{"compound": "a free-standing (100) film of 6 cation layers cut from brookite (Pbca) TiO2", "system": "indexed on a 9.2 × 5.4 × 5.1 Å cell, with 1 × (O replaced by NH) on each face per 28 Å² cell", "method": "r²SCAN+rVV10", "remark": "not checked against measurements", "CN_eff (cation layer 1 from the surface, two-face average)": 4.3, "CN_eff (cation layer 2 from the surface, two-face average)": 6.0, "CN_eff (cation layer 3 from the surface, two-face average)": 5.8}
{"compound": "rutile TiO2–SnO2 with (001) superlattice ordering", "system": "1 and 1 cation planes in turn, stress-free, space group Cmm2, the ideal rutile cell's axes a ≤ b", "method": "DFT-PBEsol", "remark": "not checked against measurements", "a-axis lattice constant [Å]": 4.696, "lattice parameter b [Å]": 4.696, "lattice parameter c [Å]": 3.077, "formula unit volume V_fu [Å^3]": 33.93, "largest departure of a unit-cell angle from 90° [°]": 0.5}
{"compound": "hydroxylated (101) face of α-cristobalite (SiO2) bearing 4.9 Q³ silanols per nm²", "system": "etch step (*O)3SiF + HBr(g) → (*O)2SiBrF + *OH (HBr breaking the Si-O back bond), cell area 1.63 nm²", "method": "r²SCAN+rVV10", "position of the slab's highest filled level prior to reaction, with the vacuum level set to zero [eV]": -8.21, "lowest unoccupied orbital energy of the initial slab on the absolute vacuum scale [eV]": -1.53, "μ_⊥(TS) − μ_⊥(initial surface) per cell, positive toward the vacuum [e Å]": -0.25}
{"compound": "MeCpH adsorbed on Rh(211)", "system": "MeCpH: 1-methylcyclopentadiene", "method": "rev-vdW-DF2", "shortest C–Rh bond length between adsorbate and surface [Å]": 2.14, "longest carbon-carbon bond length in the adsorbate [Å]": 1.52}
{"compound": "gaseous NiHCl⁺", "system": "doublet, rearranged, cation of: chlorohydridonickel", "method": "ωB97X-D3(BJ)", "r(Ni-H) [Å]": 2.866, "r(Ni-Cl) [Å]": 2.300, "θ_Cl-Ni-H [°]": 26}
{"compound": "5-layer stack of BN in Ab Bc Ca Bc Ca stacking", "system": "stacking listed bottom to top, anions in uppercase", "method": "HSE06 on r²SCAN+rVV10 geometries", "remark": "not checked against measurements", "average electrostatic potential at the atoms of layer 2 relative to those of layer 1 (layers numbered from the bottom) [mV]": 133.7, "average electrostatic potential at the atoms of layer 3 relative to those of layer 2 (layers numbered from the bottom) [mV]": 114.9, "average electrostatic potential at the atoms of layer 4 relative to those of layer 3 (layers numbered from the bottom) [mV]": -111.6, "average electrostatic potential at the atoms of layer 5 relative to those of layer 4 (layers numbered from the bottom) [mV]": 88.1}
{"compound": "the reactant complex of the gas-phase protolysis NiCp2 + HCOOH → Ni(HCOO)Cp + CpH", "system": "triplet", "method": "ωB97M-V//ωB97X-D3(BJ)", "remark": "not checked against measurements", "relative enthalpy at 298 K (vs. separated reactants) [kJ mol⁻¹]": -17.9}
{"compound": "monoclinic GaInO4Zn", "space_group": "P2/m, no. 10", "system": "zinc monovacancy adjacent to a substitutional magnesium impurity at the zinc site, Ga and Zn ordered in rows, charge -1, spin 1/2, about C1 symmetry, nucleus: Ga with 4 O at 1.82 to 1.89 Å, 2.39 Å from the atom with the most spin", "method": "PBEsol on HSE06 geometries", "remark": "this charge is never the stable one; the isotropic part lacks core polarization", "Fermi contact term for ⁶⁹Ga [MHz]": -36.0, "⁶⁹Ga anisotropic hyperfine parameter b (A∥ = a + 2b) [MHz]": 0.75}